Simulation summary

Calculations on an O atom (bonded to 4 In; 2.39 Å from the defect) at interstitial H (charge -1; as H on metal; nearest metals In at 1.9 Å, In at 2.0 Å, Ga at 2.7 Å, In at 3.1 Å and Zn at 3.2 Å) in non-crystalline In–Ga–Zn oxide with [In]:[Ga]:[Zn] = 2:3:1 with DFT (r2SCAN) (remark: not checked against measurements; a learned potential made the glass; usually not the lowest form at this charge; includes a lasting rearrangement of the glass; without the cell's charged background, about 0.2 eV higher per unit of positive charge; with the core hole its sign may differ) yield an O 1s XPS binding energy shift (initial-state approximation) referenced to the mean of all O sites in the defect-free film of -0.33 eV and an initial-state O 1s core-level binding energy shift relative to the same atom in the defect-free structure of -0.39 eV. With DFT (r2SCAN), we obtain for an O atom (bonded to 2 In and 2 Zn; to 1 In and 3 Zn without the defect; 3.52 Å from the defect) at an O vacancy holding two H (charge +2; as one H on metal and a hydroxyl; the missing O was bonded to 1 Ga and 3 Zn; nearest metals Zn at 1.9 Å, Zn at 2.0 Å, Zn at 2.3 Å, Ga at 3.1 Å and Zn at 3.4 Å) in non-crystalline In–Ga–Zn oxide with [In]:[Ga]:[Zn] = 2:1:3 (remark: not checked against measurements; a learned potential made the glass; without the cell's charged background, about 0.2 eV higher per unit of positive charge; with the core hole its sign may differ) an O 1s XPS binding energy shift (initial-state approximation) referenced to the mean of all O sites in the defect-free film of -0.19 eV and an initial-state O 1s core-level binding energy shift relative to the same atom in the defect-free structure of 0.20 eV. Calculations on an O atom (bonded to 3 In and 1 Zn; 2.60 Å from the defect) at an O vacancy with one H 4.0 Å away (charge +1; as H on metal; the missing O was bonded to 1 In and 2 Zn; the metals nearest to the vacant site are Zn at 1.8 Å, In at 2.2 Å, Zn at 2.3 Å, In at 2.8 Å and Ga at 3.1 Å) in a-InGaZnO4 model prepared by cooling at 270 K/ps with DFT (r2SCAN) (remark: not checked against measurements; a learned potential made the glass; includes a lasting rearrangement of the glass; without the cell's charged background, about 0.2 eV higher per unit of positive charge; with the core hole its sign may differ) yield an O 1s XPS binding energy shift (initial-state approximation) referenced to the mean of all O sites in the defect-free film of 0.39 eV and an initial-state O 1s core-level binding energy shift relative to the same atom in the defect-free structure of 0.26 eV. Calculations on an O atom (bonded to 4 Zn; 3.19 Å from the defect) at an O vacancy (charge +2; the missing O was bonded to 4 Zn; nearest metals Zn at 1.9 Å, Zn at 2.2 Å, Zn at 2.5 Å, Zn at 2.5 Å and Zn at 3.3 Å) in amorphous In-Zn mixed oxide with a molar In-to-Zn ratio of 1:5 with DFT (r2SCAN) (remark: not checked against measurements; a learned potential made the glass; without the cell's charged background, about 0.2 eV higher per unit of positive charge; with the core hole its sign may differ) yield an O 1s XPS binding energy shift (initial-state approximation) referenced to the mean of all O sites in the defect-free film of 0.33 eV and an initial-state O 1s core-level binding energy shift relative to the same atom in the defect-free structure of -0.02 eV. With DFT (r2SCAN), we obtain for an O atom (bonded to 3 In and 1 Zn; 2.97 Å from the defect) at an O vacancy with one H 4.3 Å away (charge -1; as H on metal; the missing O was bonded to 2 In and 2 Zn; the metals nearest to the vacant site are In at 1.7 Å, Zn at 1.9 Å, Zn at 2.0 Å, Zn at 2.6 Å and Zn at 3.3 Å) in non-crystalline In–Ga–Zn oxide with [In]:[Ga]:[Zn] = 1:1:2 (remark: not checked against measurements; a learned potential made the glass; it may ionize in a larger cell; metals trap two of the electrons, and in HSE06 such forms are almost never as stable as charge +1; includes a lasting rearrangement of the glass; without the cell's charged background, about 0.2 eV higher per unit of positive charge; with the core hole its sign may differ) an O 1s XPS binding energy shift (initial-state approximation) referenced to the mean of all O sites in the defect-free film of 0.08 eV and an initial-state O 1s core-level binding energy shift relative to the same atom in the defect-free structure of -0.17 eV. With DFT (r2SCAN), we obtain for an O atom (bonded to 1 In and 3 Zn; to 1 In and 4 Zn without the defect; 2.58 Å from the defect) at an O vacancy (charge 0; the missing O was bonded to 2 In and 1 Zn; nearest metals Zn at 1.2 Å, In at 1.9 Å, In at 2.1 Å, Zn at 3.2 Å and Zn at 3.4 Å) in amorphous In-Zn mixed oxide with a molar In-to-Zn ratio of 1:3 (remark: not checked against measurements; a learned potential made the glass; with the core hole its sign may differ) an O 1s XPS binding energy shift (initial-state approximation) referenced to the mean of all O sites in the defect-free film of 0.53 eV and an initial-state O 1s core-level binding energy shift relative to the same atom in the defect-free structure of 0.41 eV. Calculations on an O atom (bonded to 1 In and 2 Ga; 3.89 Å from the defect) at interstitial H (charge -1; as a hydroxyl; nearest metals Ga at 2.6 Å, Ga at 2.7 Å, Ga at 2.8 Å, Ga at 2.9 Å and Ga at 3.0 Å) in amorphous In-Ga oxide (In:Ga = 1:5) with DFT (r2SCAN) (remark: not checked against measurements; a learned potential made the glass; metals trap two of the electrons, and in HSE06 such forms are almost never as stable as charge +1; includes a lasting rearrangement of the glass; without the cell's charged background, about 0.2 eV higher per unit of positive charge; with the core hole its sign may differ) yield an O 1s XPS binding energy shift (initial-state approximation) referenced to the mean of all O sites in the defect-free film of 0.37 eV and an initial-state O 1s core-level binding energy shift relative to the same atom in the defect-free structure of 0.17 eV. Calculations on an O atom (bonded to 3 In; 3.28 Å from the defect) at interstitial H (charge -1; as H on metal; nearest metals In at 1.9 Å, In at 2.0 Å, Zn at 2.7 Å, In at 3.2 Å and In at 3.4 Å) in amorphous In-Zn mixed oxide with a molar In-to-Zn ratio of 5:1 with DFT (r2SCAN) (remark: not checked against measurements; a learned potential made the glass; usually not the lowest form at this charge; without the cell's charged background, about 0.2 eV higher per unit of positive charge; with the core hole its sign may differ) yield an O 1s XPS binding energy shift (initial-state approximation) referenced to the mean of all O sites in the defect-free film of -0.09 eV and an initial-state O 1s core-level binding energy shift relative to the same atom in the defect-free structure of 0.12 eV. With DFT (r2SCAN), we obtain for an O atom (bonded to 1 In, 2 Ga and 1 Zn; 3.68 Å from the defect) at an O vacancy (charge +2; the missing O was bonded to 2 Ga and 1 Zn; nearest metals Ga at 2.0 Å, Ga at 2.3 Å, Ga at 2.6 Å, Zn at 2.7 Å and In at 3.4 Å) in non-crystalline In–Ga–Zn oxide with [In]:[Ga]:[Zn] = 1:4:1 (remark: not checked against measurements; a learned potential made the glass; includes a lasting rearrangement of the glass; without the cell's charged background, about 0.2 eV higher per unit of positive charge; with the core hole its sign may differ) an O 1s XPS binding energy shift (initial-state approximation) referenced to the mean of all O sites in the defect-free film of 0.01 eV and an initial-state O 1s core-level binding energy shift relative to the same atom in the defect-free structure of 0.05 eV. With DFT (r2SCAN), we obtain for an O atom (bonded to 4 In; 3.96 Å from the defect) at interstitial H (charge -1; as a hydroxyl; nearest metals In at 2.6 Å, In at 2.7 Å, In at 2.7 Å, In at 2.7 Å and In at 2.7 Å) in non-crystalline In–Ga–Zn oxide with [In]:[Ga]:[Zn] = 4:1:1 (remark: not checked against measurements; a learned potential made the glass; the structure isn't a minimum in HSE06; it may ionize in a larger cell; metals trap two of the electrons, and in HSE06 such forms are almost never as stable as charge +1; without the cell's charged background, about 0.2 eV higher per unit of positive charge; with the core hole its sign may differ) an O 1s XPS binding energy shift (initial-state approximation) referenced to the mean of all O sites in the defect-free film of 0.60 eV and an initial-state O 1s core-level binding energy shift relative to the same atom in the defect-free structure of 0.26 eV. Calculations on an O atom (bonded to 3 In and 1 Zn; 3.33 Å from the defect) at interstitial H (charge -1; as a hydroxyl; nearest metals In at 2.5 Å, In at 2.7 Å, In at 2.8 Å, In at 2.8 Å and In at 3.1 Å) in amorphous In-Zn mixed oxide with a molar In-to-Zn ratio of 1:1 with DFT (r2SCAN) (remark: not checked against measurements; a learned potential made the glass; it may ionize in a larger cell; metals trap two of the electrons, and in HSE06 such forms are almost never as stable as charge +1; without the cell's charged background, about 0.2 eV higher per unit of positive charge; with the core hole its sign may differ) yield an O 1s XPS binding energy shift (initial-state approximation) referenced to the mean of all O sites in the defect-free film of 0.20 eV and an initial-state O 1s core-level binding energy shift relative to the same atom in the defect-free structure of 0.05 eV. Calculations on an O atom (bonded to 2 Ga and 1 Zn; 2.45 Å from the defect) at an O vacancy with one H 2.2 Å away (charge -1; as H on metal; the missing O was bonded to 2 Ga and 1 Zn; the metals nearest to the vacant site are Ga at 1.2 Å, Zn at 1.9 Å, Ga at 2.4 Å, Ga at 2.7 Å and Zn at 3.1 Å) in amorphous Ga-Zn oxide (Ga:Zn = 2:1) with DFT (r2SCAN) (remark: not checked against measurements; a learned potential made the glass; metals trap two of the electrons; without the cell's charged background, about 0.2 eV higher per unit of positive charge; with the core hole its sign may differ) yield an O 1s XPS binding energy shift (initial-state approximation) referenced to the mean of all O sites in the defect-free film of -0.05 eV and an initial-state O 1s core-level binding energy shift relative to the same atom in the defect-free structure of -0.05 eV. Calculations on an O atom (bonded to 4 Zn; 3.35 Å from the defect) at an O vacancy (charge 0; the missing O was bonded to 4 Zn; nearest metals Zn at 1.6 Å, Zn at 1.7 Å, Zn at 1.7 Å, Zn at 2.0 Å and Zn at 3.1 Å) in amorphous Ga-Zn mixed oxide with a molar Ga-to-Zn ratio of 1:5 with DFT (r2SCAN) (remark: not checked against measurements; a learned potential made the glass; with the core hole its sign may differ) yield an O 1s XPS binding energy shift (initial-state approximation) referenced to the mean of all O sites in the defect-free film of -0.45 eV and an initial-state O 1s core-level binding energy shift relative to the same atom in the defect-free structure of 0.11 eV. Calculations on an O atom (bonded to 2 Ga and 1 Zn; 3.72 Å from the defect) at an O vacancy (charge +2; the missing O was bonded to 3 Ga; nearest metals Ga at 1.8 Å, Ga at 2.4 Å, Ga at 2.6 Å, Ga at 2.9 Å and Ga at 3.3 Å) in amorphous Ga-Zn mixed oxide with a molar Ga-to-Zn ratio of 5:1 with DFT (r2SCAN) (remark: not checked against measurements; a learned potential made the glass; includes a lasting rearrangement of the glass; without the cell's charged background, about 0.2 eV higher per unit of positive charge; with the core hole its sign may differ) yield an O 1s XPS binding energy shift (initial-state approximation) referenced to the mean of all O sites in the defect-free film of -0.03 eV and an initial-state O 1s core-level binding energy shift relative to the same atom in the defect-free structure of 0.08 eV. Calculations on an O atom (bonded to 2 In and 1 Zn; to 2 In and 2 Zn without the defect; 1.91 Å from the defect) at an O vacancy (charge +2; the missing O was bonded to 2 In and 1 Ga; nearest metals Ga at 2.3 Å, In at 2.5 Å, In at 2.6 Å, Zn at 2.9 Å and In at 3.1 Å) in non-crystalline In–Ga–Zn oxide with [In]:[Ga]:[Zn] = 3:2:1 with DFT (r2SCAN) (remark: not checked against measurements; a learned potential made the glass; without the cell's charged background, about 0.2 eV higher per unit of positive charge; with the core hole its sign may differ) yield an O 1s XPS binding energy shift (initial-state approximation) referenced to the mean of all O sites in the defect-free film of -0.67 eV and an initial-state O 1s core-level binding energy shift relative to the same atom in the defect-free structure of -0.45 eV. With DFT (r2SCAN), we obtain for an O atom (bonded to 3 In and 1 Zn; 2.70 Å from the defect) at an O vacancy holding one H (charge +1; as H on metal; the missing O was bonded to 2 In, 1 Ga and 1 Zn; nearest metals Ga at 1.7 Å, In at 2.2 Å, In at 2.3 Å, Zn at 2.7 Å and Ga at 3.2 Å) in non-crystalline In–Ga–Zn oxide with [In]:[Ga]:[Zn] = 3:1:1 (remark: not checked against measurements; a learned potential made the glass; includes a lasting rearrangement of the glass; without the cell's charged background, about 0.2 eV higher per unit of positive charge; with the core hole its sign may differ) an O 1s XPS binding energy shift (initial-state approximation) referenced to the mean of all O sites in the defect-free film of 0.52 eV and an initial-state O 1s core-level binding energy shift relative to the same atom in the defect-free structure of -0.01 eV. Calculations on an O atom (bonded to 2 In and 1 Ga; 3.87 Å from the defect) at an O vacancy (charge 0; the missing O was bonded to 3 Ga; nearest metals Ga at 1.6 Å, Ga at 2.0 Å, Ga at 2.1 Å, In at 3.3 Å and Ga at 3.4 Å) in amorphous In-Ga mixed oxide with a molar In-to-Ga ratio of 1:2 with DFT (r2SCAN) (remark: not checked against measurements; a learned potential made the glass; includes a lasting rearrangement of the glass; with the core hole its sign may differ) yield an O 1s XPS binding energy shift (initial-state approximation) referenced to the mean of all O sites in the defect-free film of 0.05 eV and an initial-state O 1s core-level binding energy shift relative to the same atom in the defect-free structure of 0.19 eV. With DFT (r2SCAN), we obtain for an O atom (bonded to 1 In and 2 Ga; 3.02 Å from the defect) at an O vacancy (charge 0; the missing O was bonded to 3 In and 1 Zn; nearest metals In at 1.8 Å, Zn at 2.1 Å, In at 2.3 Å, In at 2.3 Å and Ga at 3.3 Å) in non-crystalline In–Ga–Zn oxide with [In]:[Ga]:[Zn] = 2:1:1 (remark: not checked against measurements; a learned potential made the glass; with the core hole its sign may differ) an O 1s XPS binding energy shift (initial-state approximation) referenced to the mean of all O sites in the defect-free film of 0.29 eV and an initial-state O 1s core-level binding energy shift relative to the same atom in the defect-free structure of 0.11 eV. With DFT (r2SCAN), we obtain for an O atom (of a hydroxyl; neighbours Ga at 1.88 Å (which has 4 O), Zn at 1.96 Å (4 O); H at 0.993 Å; 0.99 Å from the defect) at interstitial H (charge +1; as a hydroxyl; nearest metals Zn at 2.4 Å, Ga at 2.4 Å, Zn at 2.5 Å, Zn at 2.7 Å and Ga at 2.9 Å) in amorphous Ga-Zn mixed oxide with a molar Ga-to-Zn ratio of 1:2 (remark: not checked against measurements; a learned potential made the glass; without the cell's charged background, about 0.2 eV higher per unit of positive charge; with the core hole its sign may differ) an O 1s XPS binding energy shift (initial-state approximation) referenced to the mean of all O sites in the defect-free film of 0.24 eV and an initial-state O 1s core-level binding energy shift relative to the same atom in the defect-free structure of 0.73 eV. With DFT (r2SCAN), we obtain for an O atom (neighbours Zn at 1.92 Å (which has 4 O), Zn at 1.95 Å (4 O), Zn at 1.96 Å (4 O), In at 2.13 Å (5 O)) in non-crystalline In–Ga–Zn oxide with [In]:[Ga]:[Zn] = 2:1:2 (defect-free quenched configuration #5) (remark: not checked against measurements; a learned potential made the glass) an O 1s XPS binding energy shift (initial-state approximation) referenced to the mean of all O sites in the defect-free film of -0.43 eV. Calculations on an O atom (bonded to 2 In and 2 Zn; 2.70 Å from the defect) at an O vacancy holding one H (charge -1; as H on metal; the missing O was bonded to 2 In and 2 Zn; nearest metals Zn at 1.9 Å, In at 1.9 Å, Zn at 2.4 Å, In at 2.6 Å and Zn at 3.0 Å) in amorphous In-Zn mixed oxide with a molar In-to-Zn ratio of 1:2 with DFT (r2SCAN) (remark: not checked against measurements; a learned potential made the glass; it may ionize in a larger cell; metals trap two of the electrons, and in HSE06 such forms are almost never as stable as charge +1; without the cell's charged background, about 0.2 eV higher per unit of positive charge; with the core hole its sign may differ) yield an O 1s XPS binding energy shift (initial-state approximation) referenced to the mean of all O sites in the defect-free film of 0.34 eV and an initial-state O 1s core-level binding energy shift relative to the same atom in the defect-free structure of 0.02 eV. With DFT (r2SCAN), we obtain for an O atom (neighbours Zn at 1.89 Å (which has 4 O), Zn at 1.91 Å (4 O), Ga at 2.15 Å (4 O), In at 2.44 Å (4 O); 3.12 Å from the defect) at an O vacancy holding one H (charge -1; as H on metal; the missing O was bonded to 1 In, 1 Ga and 2 Zn; nearest metals Zn at 1.9 Å, Zn at 2.0 Å, Ga at 2.0 Å, In at 2.2 Å and Zn at 2.8 Å) in non-crystalline In–Ga–Zn oxide with [In]:[Ga]:[Zn] = 1:3:6 (remark: not checked against measurements; a learned potential made the glass; it may ionize in a larger cell; metals trap two of the electrons, and in HSE06 such forms are almost never as stable as charge +1; without the cell's charged background, about 0.2 eV higher per unit of positive charge; with the core hole its sign may differ) an O 1s XPS binding energy shift (initial-state approximation) referenced to the mean of all O sites in the defect-free film of -0.87 eV and an initial-state O 1s core-level binding energy shift relative to the same atom in the defect-free structure of -0.53 eV. Calculations on an O atom (bonded to 1 In and 3 Ga; to 1 In and 2 Ga without the defect; 3.24 Å from the defect) at an O vacancy holding one H (charge -1; as H on metal; the missing O was bonded to 2 In and 1 Ga; nearest metals Ga at 1.5 Å, In at 2.0 Å, In at 2.6 Å, In at 3.2 Å and Ga at 3.2 Å) in amorphous In-Ga mixed oxide with a molar In-to-Ga ratio of 2:1 with DFT (r2SCAN) (remark: not checked against measurements; a learned potential made the glass; it may ionize in a larger cell; metals trap two of the electrons, and in HSE06 such forms are almost never as stable as charge +1; without the cell's charged background, about 0.2 eV higher per unit of positive charge; with the core hole its sign may differ) yield an O 1s XPS binding energy shift (initial-state approximation) referenced to the mean of all O sites in the defect-free film of 0.03 eV and an initial-state O 1s core-level binding energy shift relative to the same atom in the defect-free structure of -0.24 eV. With DFT (r2SCAN), we obtain for an O atom (of a hydroxyl; neighbours In at 2.30 Å (which has 6 O), In at 2.31 Å (6 O); H at 0.975 Å; 0.98 Å from the defect) at interstitial H (charge -1; as a hydroxyl; nearest metals In at 2.7 Å, In at 2.8 Å, Zn at 2.9 Å, In at 3.2 Å and In at 3.3 Å) in non-crystalline In–Ga–Zn oxide with [In]:[Ga]:[Zn] = 10:1:1 (remark: not checked against measurements; a learned potential made the glass; it may ionize in a larger cell; metals trap two of the electrons, and in HSE06 such forms are almost never as stable as charge +1; without the cell's charged background, about 0.2 eV higher per unit of positive charge; with the core hole its sign may differ) an O 1s XPS binding energy shift (initial-state approximation) referenced to the mean of all O sites in the defect-free film of 0.36 eV and an initial-state O 1s core-level binding energy shift relative to the same atom in the defect-free structure of 0.33 eV.